1. trigonal Ag2CrO2 (P-3m1, no. 164), parallel spins: GGA-PBEsol lattice constant a 2.913 Å, lattice constant c 8.651 Å, density 7.826 g/cm³, mean distance to the nearest neighbour 2.061 Å
2. monoclinic C5H10N2Te2 (C2/c, no. 15), under an applied pressure of 6 GPa: DFT-LDA calculated band gap 0.9 eV